DFT results

compound  case  functional  force pulling the N atom back toward the surface at 5.98 fs [eV/Å]  force pulling the N atom back toward the surface at 12.76 fs [eV/Å]  force pulling the N atom back toward the surface at 19.92 fs [eV/Å]  force pulling the N atom back toward the surface at 31.91 fs [eV/Å]  force pulling the N atom back toward the surface at 47.44 fs [eV/Å]  force pulling the N atom back toward the surface at 64.29 fs [eV/Å]
initially clean Cu(111) with 6.1 N atoms added per nm²  recoil ejection of N from the surface, N atom 0.16 Å below the topmost atom, with 4 N-Cu bonds to the surface, 6.124 eV recoil along the outward surface normal, 0.66 nm² cell, 0 K, single trajectory  r2SCAN molecular dynamics  2.72  3.62  3.09  0.86  0.51  0.31